| crystal | case | functional | remark | result |
|---|---|---|---|---|
| dissociative (e,2e) ionization of gas-phase P(NH₂) to NH₂⁺ and neutral P | - | CCSD(T)//ωB97X-D3(BJ) | not checked against measurements; a ground state's spin is unsure | thermodynamic energy threshold E_thr at 0 K 14.12 eV |
| amorphous Si₃N₄ with surface densities of 4.3 NH₂ and 4.3 NH per nm² | bis(acetylacetonato)dioxomolybdenum adsorbed on a full inhibitor layer of acetylacetone (enol) (bound by Hacac + NH2* → C5H7O2* + NH3; 3.4 per nm²), 1.16 nm² periodic slab model | transition-state theory on r2SCAN+rVV10 | not checked against measurements; crowded by its periodic images; one patch of a glass that a learned potential made; the slab has a lower form; with estimated vibrations | Arrhenius Ea for molecular desorption at 250 °C 0.98 eV; log10 of the attempt frequency for molecular desorption in s⁻¹ at 250 °C 18.6; log10 k_des (k_des in s⁻¹) for desorption of the intact molecule at 150 °C 6.9; log10 k_des (k_des in s⁻¹) for desorption of the intact molecule at 250 °C 9.1; log10 k_des (k_des in s⁻¹) for desorption of the intact molecule at 350 °C 10.6 |
| a-In–Ga–Zn–O with cation ratio In:Ga:Zn = 1:1:4 | H atom (of a hydroxyl; nearest O at 1.009 and 1.59 Å; its O has Zn at 2.02 Å (which has 4 O), In at 2.10 Å (4 O), Zn at 2.34 Å (5 O)) at interstitial H (charge -1; as a hydroxyl; nearest metals In at 2.5 Å, Zn at 2.7 Å, Zn at 2.7 Å, Zn at 2.7 Å and Zn at 2.7 Å) | HSE06 on r2SCAN geometries | such values missed their lab check, which had only other elements; a learned potential made the glass; metals trap two of the electrons, and in HSE06 such forms are almost never as stable as charge +1; includes a lasting rearrangement of the glass | C_Q(²H) 0.174 MHz; ηQ 0.09 |
| the gas-phase reaction Zr(NH2)2(NMe2)2 → Zr(NH2)(NMe2)2 + NH2 | - | a collision-limit estimate on ωB97M(2)//PBE0-D3(BJ) | not checked against measurements | log10 of the upper-bound first-order rate constant (s⁻¹) in the high-pressure limit at 200 °C -28.1; log10 of the upper-bound first-order rate constant (s⁻¹) in the high-pressure limit at 300 °C -20.1; log10 of the upper-bound first-order rate constant (s⁻¹) in the high-pressure limit at 400 °C -14.6 |
| the aqueous cleavage of the Si-C bond of Si(OH)F2-CH2SiH3 (a cluster model of SiC or SiCO) by HF2⁻ | 3 further explicit waters, etchant at 1 mol/L, associative path | LC-ωPBE-D3(BJ)/SMD//B3LYP-D4 | this method missed its lab check | G(INT3, adduct) − G(separated reactants) at 25 °C 20.5 kJ/mol; Gibbs energy of the fourth transition state relative to the separated reactants (Si-C breaks and H transfer, 25 °C) 117.9 kJ/mol; Gibbs free energy of the product complex relative to the separated reactants at 25 °C -88.0 kJ/mol |
| a-In–Ga–Zn–O with cation ratio In:Ga:Zn = 10:1:1 | In atom (bonded to 5 O; 3.59 Å from the defect) at an O vacancy (charge +2; the missing O was bonded to 2 In and 1 Ga; nearest metals In at 2.0 Å, In at 2.2 Å, Ga at 2.3 Å, In at 3.6 Å and Zn at 3.8 Å) | DFT-r2SCAN | not checked against measurements; a learned potential made the glass; includes a lasting rearrangement of the glass; without the cell's charged background, about 0.2 eV higher per unit of positive charge; with the core hole its sign may differ | initial-state contribution to the In 1s binding energy shift from the average over In atoms in the defect-free film -0.12 eV; initial-state In 1s core-level binding energy shift relative to the same atom in the defect-free structure -0.07 eV |
| a-In–Ga–Zn–O with cation ratio In:Ga:Zn = 5:1:6 | hydroxyl's O at interstitial H (charge +1) | r2SCAN with half a core hole | such values missed their lab check; a learned potential made the glass; some sites include a lasting rearrangement of the glass | 16-site average of the O K-shell photoabsorption threshold Eth (0.25 Mb crossing, 1 eV smearing, calibrated to the experimental ZnO peak position) 533.24 eV; minimum O K-edge absorption onset over 16 sites (cross-section threshold 0.25 Mb, 1 eV broadening, calibrated to the measured ZnO peak) 532.51 eV; upper end of the range of oxygen K-edge onsets across 16 sites (defined at 0.25 Mb, 1 eV spectral broadening, energy axis calibrated with the measured ZnO peak) 533.79 eV; site-to-site variation in the oxygen K-edge onset (1σ, 16 sites) 0.41 eV; average O K-edge NEXAFS onset energy (8 sites each bonded to 2 In and 1 Zn, 0.25 Mb cross-section criterion, 1 eV broadening, aligned using the experimental ZnO peak) 533.18 eV; average O K-edge NEXAFS onset energy (5 sites each bonded to 1 In and 2 Zn, 0.25 Mb cross-section criterion, 1 eV broadening, aligned using the experimental ZnO peak) 533.33 eV |
| dissociation of adsorbed SiCl₃I into SiCl₂I* and Cl* on Si-terminated TaSi₂(101̄2) | - | harmonic transition-state theory on RPBE//rev-vdW-DF2 | - | lg(k_rev/s⁻¹) at 300 °C, site-normalised, unit coverages -0.3; common logarithm of the reaction probability per molecule striking the surface from the gas at 300 °C -13.1 |
| gas-phase dissociation In(C5Me5)Me2⁺ → In(C5Me5)Me + CH3⁺ | - | ωB97M-V//ωB97X-D3(BJ) | not checked against measurements | 0 K dissociation energy 5.72 eV |
| Yb-doped polar orthorhombic HfO₂ (Pca2₁) with Yb on 18.8% of cation sites and charge-compensating vacancies on 4.69% of O sites | zero stress, one Hf₂₆Yb₆O₆₁ special quasirandom structure (SQS) | DFT-HSE06 | not checked against measurements; the polar phase is strongly distorted; a more distorted form of the stress-free polar phase is lower | average high-frequency dielectric constant ε∞ 4.24 |
| monoclinic hafnia | Ruᵢ center, global-minimum configuration found for each charge state | DFT-HSE06 | not checked against measurements | (+1/0) thermodynamic transition level above the valence band edge 3.86 eV; pressure coefficient of ε(+1/0) − EV 8 meV/GPa; d(EC − ET)/dp, +1/0 level -7 meV/GPa |
| anatase-phase TiO₂ with 1 Ti replaced by La and 1 O replaced by F in a cell of 8 formula units | lowest-energy ordering found, stress-free Cm structure, ideal anatase setting with a ≤ b, clamped single-domain response at 0 K | DFT (LDA) | the same calculation in r2SCAN+rVV10 missed its lab check; functionals give different space groups; the cell is polar, so this may be a frozen ferroelectric's response | εr along b between E = −1 and +1 MV/cm 74.0; ΔPb from 0 to 1 MV/cm (E ∥ b) 6.47 μC cm⁻²; charged energy density for a b-axis field of 1 MV/cm 3.05 J/cm³ |